orthorhombic Cu₂HgAl₂Te₅ [C222, no. 21]
functional: r²SCAN+rVV10
bulk modulus B0: 55 GPa

orthorhombic Mn₄ScN₅ [Immm, no. 71], (105) surface plane
functional: r²SCAN
workfunction: 3.63 eV

CaSmHf8C3N7 [P2/m], (113) surface
functional: r²SCAN
r²SCAN adsorption energy E_ads of molecularly adsorbed NH₃: -0.90 eV

orthorhombic ordered Sr₀.₅Ca₀.₅I₂ [P2₁2₁2₁, no. 19]
functional: r²SCAN+rVV10
cell volume per atom: 39.1 Å³ per atom

hexagonal CaMo₄Ru₄₅Os₆ [P6̄m2, no. 187]
functional: r²SCAN
cell volume per atom: 13.8 Å³ per atom

monoclinic NaTi₂Ta₂N₅ [C2/m, no. 12], (103) surface plane
functional: r²SCAN
workfunction: 2.33 eV

NbNi5 [F-43m]
functional: r²SCAN
remark: the magnetic order is undecided
largest local moment: 0.22 μ_B
magnetization: 0.12 T
magnitude of the spin polarisation P at the Fermi energy: 12 %
energy of the lowest non-ferromagnetic order relative to the ferromagnetic state: 0.0 meV per magnetic atom

orthorhombic Co₃Ga₂Ge₂ [Cmmm, no. 65]
functional: r²SCAN
total magnetic moment per atom: 0.10 μB per atom

triclinic RuInSi₂P₅ [P1, no. 1]
functional: r²SCAN
bulk modulus B0: 112 GPa

MgPtCdGa [P-3m1]
functional: r²SCAN
formation energy: -0.59 eV atom⁻¹

Rb2ZnBe2Te4 [Ibam]
functional: r²SCAN+rVV10
shear modulus G: 14 GPa
tensile modulus: 35 GPa

monoclinic Sc₆O₅F₈ [Cm, no. 8], (201̄) surface plane
functional: r²SCAN+rVV10
surface energy: 0.62 J/m²